First-principles data

DFT (PBEsol) predicts that the (11-20) surface of strontium nickel germanide (SrNi2Ge) (R-3m, No. 166) (d_slab = 4.1 Å) has a surface energy of 1.25 J/m².
EV93 gives carbon incorporated on the oxygen sublattice (C_{O}) (3-fold site) in strontium tin oxide (SrSnO3) (Imma, No. 74) (site fraction 1/18) a calculated widest gap near the Fermi level of 1.546 eV and a calculated gap between filled and empty levels of 1.546 eV. When undoped SrSnO3 (Pnma) is measured, the band gap is 3.93 eV.
r2SCAN+rVV10 predicts that a neutral iron antisite on the silicon site (Fe_{Si}) in ordered Mn2FeGe0.5Si0.5 (P-4m2, No. 115) (32-atom cell, μ_i = μ_i(pure element)) has a formation energy of 1.14 eV.
DFT (LDA) predicts that a neutral vacancy on the tellurium sublattice (V_{Te}) (site 1 of 5) in ordered Hg0.6Zn0.4Te (Cm, No. 8) (cell size N_atoms = 30) has a calculated gap between filled and empty levels of 0.036 eV.
DFT (PBEsol) predicts that the (100) surface of uranium oxide (UO3) (P2_12_12_1, No. 19) (d_slab = 7.8 Å) has an ionization energy of 7.39 eV.
hybrid DFT (HSE06) predicts that a Rb4OBr2(100) slab (I4/mmm, No. 139) (d_slab = 8.1 Å) has a mean distance to the nearest neighbour of 2.931 Å, a distance between the film's outermost nuclei of 6.109 Å and a shortest distance between two atoms of 2.667 Å.
r2SCAN+D3(BJ) predicts that the (100) surface of zirconium platinum germanide (ZrPt7Ge2) (I4/mmm, No. 139) (d_slab = 4.0 Å) has a surface energy of 2.25 J/m².
mBEEF predicts that gallium aluminum oxide (Ga2Al3O8) (C2/m, No. 12) has a density of states within about 0.4 eV of the Fermi level of 0.393 states/eV per atom.
hybrid DFT (HSE06) gives tantalum incorporated on the titanium sublattice (Ta_{Ti}) in titanium molybdenum antimonide (Ti2MoSb) (P4/mmm, No. 123) (site fraction 1/16) a density of states within about 0.4 eV of the Fermi level of 0.474 states/eV per atom.
DFT (r2SCAN) gives zinc incorporated on the lithium sublattice (Zn_{Li}) in lithium indium tungsten oxide (LiInW2O8) (C2/c, No. 15) (site fraction 1/4) a lattice constant a of 9.573 Å, a lattice constant b of 11.61 Å, a lattice constant c of 4.967 Å, a mean distance from the doped site to its 4 nearest neighbours of 2.049 Å and a change in volume per atom of -0.280 %.
r2SCAN+rVV10 predicts that molybdenum incorporated on the niobium sublattice (Mo_{Nb}) (site 1 of 2) in niobium nickel antimonide (Nb3Ni5Sb5) (C2, No. 5) (site fraction 1/6) has a substitution energy of 1.62 eV.
r2SCAN+SOC gives the (100) surface of silver copper thallium chloride (AgCuTl2Cl6) (I4/mmm, No. 139) (d_slab = 13.7 Å) a density of states within about 0.2 eV of the Fermi level of 0.218 states/eV per atom.